Simulation summary

r²SCAN run on Zr7O11N2 in P1 finished: depth of the self-trapped electron's level = 1.25 eV, electron self-trapping energy = 0.46 eV, self-trapping energy of an electron on a metal or metalloid = 0.46 eV
r2SCAN+rVV10 run on La₃Sb₂Te in Immm finished: energy of formation = -1.67 eV per atom
rev-vdW-DF2 run on H₆₄Sn₁₅Ti in P1 finished: density = 2.52 g/cm³, energy above competing phases = 288 meV/atom
DD-r2SCANH run on HoO₄P in I4₁/amd (remark: 4f levels left out) finished: excess of the least direct gap over the band gap by DD-r2SCANH = 0.00 eV
r²SCAN run on Co4Pt in I4/m, interstitial H (remark: in a cell of 15 atoms) finished: binding energy of one added H atom = -0.43 eV, volume that one added H atom takes up = 1.9 Å³
r²SCAN run on Y2AuGe in Amm2, (001) surface finished: surface energy = 0.94 J/m²
r²SCAN run on Ba5SnTa36O96 in C2 finished: energy of formation = -3.12 eV per atom
HSE06 run on KAg2SbS4 in I-42m finished: energy of the cheapest swap of two unlike atoms = 0.96 eV
BEEF-vdW, on RPBE's structures run on GaLa₂Pd₂ (001) surface in Immm finished: adsorption energy of H by BEEF-vdW = -0.28 eV, adsorption energy of CO by BEEF-vdW = -0.99 eV, adsorption energy of H less that of CO by BEEF-vdW = 0.71 eV
r2SCAN, quasi-harmonic to first order run on GaTi3N2 in P63/mmc finished: mean linear thermal expansion at 300 K by r2SCAN = 8.0 10⁻⁶/K, mean linear thermal expansion from 300 to 1000 K by r2SCAN = 9.3 10⁻⁶/K, mean Grüneisen parameter at 300 K by r2SCAN = 1.62, thermal pressure coefficient at 300 K by r2SCAN = 4.56 MPa/K
r²SCAN run on Ir₂S₂Sc₇ in Imm2 finished: bulk modulus = 98 GPa
r²SCAN run on Fe9Co7 in Pm-3m, neutral Co vacancy, Co-rich finished: defect formation energy = 2.13 eV
r²SCAN run on L12 GeMn₃ finished: energy of the cheapest swap of two unlike atoms = 1.11 eV
HSEsol run on Tl24CaZn7Cl40 in I-4m2 finished: net moment = 0.00 μB per atom
r2SCAN+U with 5.4 eV on Ni run on monoclinic NiO₄W, u: Ni 5.4 finished: overpotential of oxygen evolution = 1.17 V, free energy of the step from OH to O = 2.40 eV, free energy of adsorbed OH = 2.33 eV
r²SCAN run on antiperovskite InMn₃N finished: density = 7.09 g/cm³, energy above competing phases = -21 meV/atom, cohesive energy = 3.71 eV/atom, states at Fermi level = 0.52 per eV per atom
HSE06 run on BiGa₇O₂₈Si₈ in P1 finished: calculated band gap with spin-orbit coupling = 4.89 eV
the study of a defect (r2SCAN, against HSE06's band edges, with one trapped carrier's self-interaction removed) run on BaO₁₆Ta₆ in Amm2, potassium on the barium site (K_Ba) finished: defect's formation energy in mid-gap, under the growth that favours it = -0.12 eV
r²SCAN run on O₄₀Si₇SnZn₁₆ in Cm finished: energy of formation = -1.78 eV per atom
HSE06 run on Bi₁₆O₅₆Sn₁₅W in P-1 finished: calculated band gap = 1.04 eV
r²SCAN run on Sr4Sn11WO16 in P1 finished: volume = 18.5 Å³ per atom
r²SCAN run on FeMo₄O₁₅Sr₅ in C2/m finished: volume = 12.5 Å³ per atom
the study of a defect (r2SCAN+rVV10, against HSE06's band edges) run on monazite O₄PPr, interstitial hydrogen atom (Hᵢ) finished: defect's formation energy in mid-gap, under the growth that favours it = 1.84 eV
r²SCAN run on CrB-type AlHf finished: shear modulus = 82 GPa, Young's modulus = 201 GPa